{"compound": "diamond cubic Si", "system": "Osᵢ, charge +1, spin 1/2, about D2d symmetry, nucleus: Os with 10 Si at 2.45 to 2.75 Å, part of the defect and with the most spin", "method": "PBEsol on HSE06 geometries", "remark": "transition-metal guests' couplings missed their lab check; sensitive to the k-mesh; the orbital term is left out, and may be large; the isotropic part lacks core polarization", "dipolar hyperfine coupling constant T of ¹⁸⁹Os (A∥ = A_iso + 2T) [MHz]": 20.5}
{"compound": "monoclinic InGaZnO₄", "space_group": "P2/m, No. 10", "system": "Os_Ga, Ga and Zn ordered in rows, charge +2, spin 1/2, about Cs symmetry, nucleus: Os with 5 O at 1.82 to 2.06 Å, part of the defect and with the most spin", "method": "r²SCAN on HSE06 geometries", "remark": "transition-metal guests' couplings missed their lab check; the orbital term is left out, and may be large; the isotropic part lacks core polarization; in a test radical the isotropic part was over 25% off the all-electron value", "dipolar hyperfine coupling constant T of ¹⁸⁹Os (A∥ = A_iso + 2T) [MHz]": -72.8}